First-principles data

Formula, System, Theory, Bader charge of the reacting W atom at the transition state [e], Bader charge of the reacting O atom at the transition state [e], Bader charge of the reacting H atom at the transition state [e]
clean W(110), "reaction iPrOH → OiPr* + H* (by O-H scission; iPrOH = isopropanol), slab cell with a surface area of 1.13 nm²", r2SCAN+rVV10, 0.14, -1.16, 0.25